Computed values

| crystal | system | method | remark | optical permittivity along a | optical permittivity along b | optical permittivity along c |
|---|---|---|---|---|---|---|
| 8-formula-unit perovskite CaTiO3 cell containing 1 Mg and 2 Ta in place of Ti atoms | lowest arrangement found, stress-free, space group P1, pseudocubic axes a ≤ b ≤ c | DFT (LDA) | the same calculation in PBEsol on the r2SCAN+rVV10 structure missed its lab check | 5.58 | 5.60 | 5.46 |
| rutile TiO2 with 1 Hf for Ti in 8 formula units | (110) film clamped to the lattice of SnO2, space group Cm, the ideal rutile cell's axes a ≤ b | PBEsol on r2SCAN+rVV10 geometries | this method missed its lab check; functionals give different space groups; for one orientation of the dopants | 6.40 | 6.40 | 7.12 |
| (Ta, N) co-substituted perovskite SrHfO3 (1 Ta on Hf sites and 1 N on O sites per 8 formula units) | lowest arrangement found, stress-free, space group P1, pseudocubic axes a ≤ b ≤ c | DFT-PBEsol | the same calculation in PBEsol on the r2SCAN+rVV10 structure missed its lab check | 4.57 | 4.59 | 4.77 |
| anatase TiO2 supercell of 12 formula units with 1 Ti replaced by Be and 1 O vacancy | lowest arrangement found, stress-free, space group Cm, the ideal anatase cell's axes a ≤ b | PBEsol on r2SCAN+rVV10 geometries | this method missed its lab check | 6.15 | 5.94 | 5.74 |
| BaTiO3 in its perovskite form | (111) film clamped to the lattice of SrRuO3, space group R3m, pseudocubic axes a ≤ b ≤ c | DFT (LDA) | the same calculation in PBEsol on the r2SCAN+rVV10 structure missed its lab check | 6.55 | 6.53 | 6.53 |
| LaScO3 in its perovskite form | (110) film at -2% biaxial strain, space group Pnma, pseudocubic axes a ≤ b | DFT-PBEsol | the same calculation in PBEsol on the r2SCAN+rVV10 structure missed its lab check | 5.13 | 5.13 | 4.99 |
| rutile TiO2 supercell (8 formula units) containing 1 oxygen vacancy and 2 Al substituting for Ti | lowest arrangement found, (001) film at -2% biaxial strain, space group Cm, the ideal rutile cell's axes a ≤ b | DFT (LDA) | the same calculation in PBEsol on the r2SCAN+rVV10 structure missed its lab check | 5.77 | 5.77 | 6.57 |
| perovskite CaTiO3 with 1 Al for Ti and 1 interstitial H in 8 formula units | lowest arrangement found, stress-free, space group P1, pseudocubic axes a ≤ b ≤ c | DFT (LDA) | the same calculation in PBEsol on the r2SCAN+rVV10 structure missed its lab check | 5.81 | 5.86 | 5.78 |